RPBE predicts that B at an interstitial site in the Σ9(114)[1-10] symmetric tilt grain boundary of bcc Mo (one B atom per 0.21 nm² of boundary, pulled along its normal at 0 K with the lateral lattice held, 36-site bicrystal 4.5 Å across at its narrowest with boundaries 14 Å apart, strain counted from the clean bicrystal's length, tension positive) has a normal stress (at 18% strain) of 34.2 GPa, a normal stress (at 21% strain) of 35.8 GPa, a normal stress (at 22.5% strain) of 36.2 GPa and a normal stress (at 23.25% strain) of 36.3 GPa.